silicon-rich hydrogenated amorphous silicon nitride (SiN:H) with 13% H (modelled as Si52N56H16), reaction Si-N + H2O → Si-OH + H-N of one molecule with one Si-N bond, at one 1.81 Å bond picked for a low product, with the attacked Si bonded to 1 H, 2 N and 1 Si, and the leaving N to 3 Si at angles of 107° and 133° to the bond, at the transition state; r2SCAN+rVV10 (remark: the glass is a bond-switching model); magnitude of the imaginary frequency with all other glass atoms fixed 978 1/cm; internuclear distance r between the attacked silicon and the leaving nitrogen 2.08 Å; d(Si–O) between the attacked atom and the O from the molecule 1.84 Å; interatomic distance between the reacting molecule's O and the migrating H 1.14 Å; r(leaving N···transferred H) 1.39 Å
non-crystalline SiCN hydrogenated to 39 at.% H (cell formula Si36N22C28H54), reaction Si-C + HCl → Si-Cl + H-C of one molecule with one Si-C bond, at one 1.89 Å bond picked for a low transition state and for a low product, with the attacked Si bonded to 1 H, 1 N and 2 C, and the leaving C to 1 H and 3 Si at angles of 90°, 110° and 146° to the bond, at the transition state; r2SCAN+rVV10 (remark: the glass is a bond-switching model; the highest of 2 saddles); magnitude of the imaginary frequency with all other glass atoms fixed 24 1/cm; internuclear distance r between the attacked silicon and the leaving carbon 2.80 Å; d(Si–Cl) between the attacked atom and the Cl from the molecule 2.92 Å; interatomic distance between the reacting molecule's Cl and the migrating H 2.56 Å; r(leaving C···transferred H) 1.10 Å